Simulation summary

[HSE06@PBE] orthorhombic AlGaMgO4 (No. 74): calculated band gap Eg = 5.7 eV
[HSE06@PBE] OII-HfO2, -2.25% biaxial strain in the (100) plane: calculated band gap Eg = 4.9 eV; vs measured: unstrained HfO2 (monoclinic, P21/c): band gap = 5.8 eV